{"formula": "Zr segregated at the Σ5 (210)[001] symmetric tilt grain boundary in bcc Mo", "case": "solute at the most compressed Mo site of the GB, 1 atom per 0.89 nm²", "xc": "DFT (r2SCAN)", "remark": "this method missed its lab check", "segregation energy relative to a substitutional site in bulk Mo (negative = favorable segregation) [eV]": -0.05}